Computed values

rhombohedral AuNa5As2 (No. 166) was studied in DFT (r2SCAN) (remark: without LO-TO splitting), where its highest zone-center phonon equals 209 cm-1.
rhombohedral CsSbTe2 (No. 160) was studied in DFT (r2SCAN), where its lowest optical phonon at the zone centre (negative if imaginary) equals 42.69 cm⁻¹.
Sn3Ge2Si (P3m1) (-1.5% biaxial strain in the (0001) plane) was studied in DFT (r2SCAN), where its density of states within about 0.4 eV of the Fermi level equals 0.136 states/eV per atom, its energy relative to the unstrained cell equals 4.808 meV/atom and its mean in-plane stress, positive in tension equals -1.786 GPa.
β′-RuTa was studied in DFT-PBEsol, where its reflectance at 589 nm equals 50.30 %, its refractive index at 589 nm equals 3.924, its extinction coefficient at 589 nm equals 2.708 and its refractive index at 193 nm equals 1.253.
Within r2SCAN+D3(BJ), orthorhombic ReVMo2S8 (No. 44) (-2.4% biaxial strain in the (010) plane) is found to have a volume of 17 Å³/atom.
Within PET-OMat-S (machine-learned potential), AgGe2As3 (Cc) is found to have a shear modulus (Hill average) of 21.01 GPa, a Young's modulus (Hill average) of 55.73 GPa, a Poisson's ratio (Hill average) of 0.326, a longitudinal speed of sound in a polycrystal of 3.922 km/s, a transverse speed of sound in a polycrystal of 1.991 km/s and an elastic Debye temperature of 227.4 K.
Within HSE06+D3(BJ), triclinic C12H4N2Se2 (No. 2) is found to have a calculated band gap of 1.0 eV.
Within r2SCAN+D3(BJ)-ATM, monoclinic C18H10Br2O2S2 (No. 14) is found to have a hole mass (harmonic mean over directions) of 4.241 m_e.
orthorhombic HgB4O7 (No. 63) was studied in vdW-DF-C09 (remark: doubtful: it includes the strain energy of another functional's geometry), where its formation energy equals -2.3 eV/atom.
tetragonal PtNi3Nb4Si8 (No. 121) was studied in DFT-PBEsol, where its formation energy equals -0.6 eV/atom.
rhombohedral TiCsS2 (No. 160) was studied in DFT-PBEsol, where its elastic Debye temperature equals 326.7 K.
Within MACE-MPA-0 (machine-learned potential), Ni2Cu7Sn3 (Imm2) (remark: without LO-TO splitting) is found to have a highest zone-center phonon of 203 cm-1.
Within DFT-PBEsol, rhombohedral Be2Hg2MgTe5 (No. 160) is found to have a hole mass (harmonic mean over directions) of 0.202 m_e.
monoclinic La4SbP2Se (No. 10) was studied in MS0, where its density of states within about 0.2 eV of the Fermi level equals 0.296 states/eV per atom.
monoclinic CaSr2Br6 (No. 12) (+1.5% uniaxial strain along [001]) was studied in rev-vdW-DF2, where its energy relative to the unstrained cell equals 0.707 meV/atom and its uniaxial stress, positive in tension equals 0.443 GPa.
orthorhombic SnCdPb2Te4 (No. 66) (-1.6% uniaxial strain along [100]) was studied in DFT (r2SCAN), where its volume equals 32 Å³/atom.